Calculated properties

[PET-MAD-S 1.6 (machine-learned potential)] radium gallium arsenide RaGaAs (P3m1): lowest optical phonon at the zone centre (negative if imaginary) = 78.80 cm⁻¹
[DFT-PBEsol] vanadium niobium oxide VNbO4 (Pmma): lowest optical phonon at the zone centre (negative if imaginary) = 29.01 cm⁻¹
[MACE-MPA-0 (machine-learned potential)] Ag4ZnIn2 (C2/m): lowest optical phonon at the zone centre (negative if imaginary) = 34.38 cm⁻¹
[MACE-MPA-0 (machine-learned potential)] BaNbRhAs2 (I-4m2): lowest optical phonon at the zone centre (negative if imaginary) = 49.29 cm⁻¹
[DFT-PBEsol] HfTi3C2N2 (R3m): lowest optical phonon at the zone centre (negative if imaginary) = 125.7 cm⁻¹
[PET-MAD-S 1.6 (machine-learned potential)] Rh2CuAl8 intermetallic (C2/m): lowest optical phonon at the zone centre (negative if imaginary) = 85.22 cm⁻¹
[DFT-PBEsol] Au3Ag4Sn2 intermetallic (C2/m): lowest optical phonon at the zone centre (negative if imaginary) = 45.55 cm⁻¹
[DFT-PBEsol] Y3Pd2Zn intermetallic (P-3m1): lowest optical phonon at the zone centre (negative if imaginary) = 49.98 cm⁻¹
[DFT-PBEsol] LaYNiCu intermetallic (Amm2): lowest optical phonon at the zone centre (negative if imaginary) = 94.29 cm⁻¹
[PET-MAD-S 1.6 (machine-learned potential)] HfTi3As2P2 (P3m1): lowest optical phonon at the zone centre (negative if imaginary) = 102.7 cm⁻¹
[PET-OMat-S+D3(BJ) (machine-learned potential)] AgGaP2S6 (C2): lowest optical phonon at the zone centre (negative if imaginary) = 26.70 cm⁻¹
[DFT-PBEsol] MgCd3SeTe3 (P3m1): lowest optical phonon at the zone centre (negative if imaginary) = 23.92 cm⁻¹
[PET-MAD-S 1.6 (machine-learned potential)] CaY2Cu6 intermetallic (P6/mmm): lowest optical phonon at the zone centre (negative if imaginary) = 97.52 cm⁻¹
[PET-OMAD-S (machine-learned potential)] MgPd5Zn2 intermetallic (I4/mmm): lowest optical phonon at the zone centre (negative if imaginary) = 108.1 cm⁻¹
[PET-OMat-S (machine-learned potential)] Co3AgCu3 intermetallic (R3m): lowest optical phonon at the zone centre (negative if imaginary) = 41.51 cm⁻¹
[MACE-MPA-0 (machine-learned potential)] lanthanum iron cobalt boride LaFeCoB2 (I-4m2): lowest optical phonon at the zone centre (negative if imaginary) = 110.1 cm⁻¹
[PET-OMat-S (machine-learned potential)] magnesium rhodium tin germanide Mg4Rh2SnGe (P-6m2): lowest optical phonon at the zone centre (negative if imaginary) = 73.55 cm⁻¹
[PET-OMat-S (machine-learned potential)] Au4Cu3 intermetallic (I4/mmm): lowest optical phonon at the zone centre (negative if imaginary) = 44.92 cm⁻¹
[PET-MAD-S 1.6 (machine-learned potential)] RbK2P (Fm-3m): lowest optical phonon at the zone centre (negative if imaginary) = 74.91 cm⁻¹
[DFT-PBEsol] Ti4GaGeN2 (P-6m2): lowest optical phonon at the zone centre (negative if imaginary) = 96.12 cm⁻¹
[DFT-PBEsol] barium lanthanum oxide Ba3LaO4 (I4/mmm): lowest optical phonon at the zone centre (negative if imaginary) = -59.54 cm⁻¹
[DFT-PBEsol] Ti3Nb2 intermetallic (I4/mmm): lowest optical phonon at the zone centre (negative if imaginary) = 82.58 cm⁻¹
[DFT-PBEsol] potassium sodium cadmium fluoride K2NaCdF6 (I4/m): lowest optical phonon at the zone centre (negative if imaginary) = -39.71 cm⁻¹
[MACE-MPA-0 (machine-learned potential)] TiCrC (R3m): lowest optical phonon at the zone centre (negative if imaginary) = 200.3 cm⁻¹